Calculated properties

Compound; Space group; Case; Functional; Remark; Formation energy [eV/atom]
hexagonal BiBr₂I; P6₃/mmc; -; DFT-PBEsol; -; -0.3
trigonal Li₂WF₆; P-31c; -; DFT-r2SCAN; -; -2.7
C21H12OSe2; P2/c; -; rVV10; -; 0.0
hexagonal PrPtPdGa; P6₃mc; -; DFT-PBEsol; -; -0.9
hexagonal Co₃Fe; P6₃/mmc; -; TPSS; -; 0.0
monoclinic Hf₅TeS₃; Cm; -; PET-MAD-S 1.6 (machine-learned potential); -; -1.1
orthorhombic Ti₂Ag₃; Cmcm; -; SCAN+rVV10; doubtful: it includes the strain energy of another functional's geometry; 0.0
hexagonal Cs₂AgAuS₂; P-6m2; P-6m2 configuration, 50% heteroatomic pairs; MS1; doubtful: it includes the strain energy of another functional's geometry; -0.6